Calculated properties

When an arsenopyrite-type FeAsSe(010) slab (t_film = 8.7 Å) is calculated with DFT-LDA, the work function is 4.8 eV.